Calculated properties

## Cm2Cl3 in C2/m, No. 12
r²SCAN+rVV10 shifted to the HSE06 gap results
b-axis refractive index at 589 nm: 2.49
refractive index at 589 nm in a direction 45° from the a axis: 2.25
n(589 nm) at 18° from c: 2.55

## La2Ru3RhGe4 in P-4m2, No. 115
r²SCAN results
electronic density of states at the Fermi level N(E_F): 0.41 per eV per atom

## Cs3InPu2Br9 in C2/m
r²SCAN+rVV10 results
magnetic moment: 0.73 μB/atom

## Ag5SeO6 in C2/m, No. 12
r²SCAN results
plasma energy: 1.73 eV
square root of the mean-square Fermi velocity: 2.42 ×10⁵ m/s
ρ_0 × λ: 42.5 ×10⁻¹⁶ Ω m²
plasma frequency along the direction where it is lowest: 0.59 eV
largest principal value of ω_p: 2.71 eV
product of resistivity and electron mean free path along the most favourable axis: 18.0 ×10⁻¹⁶ Ω m²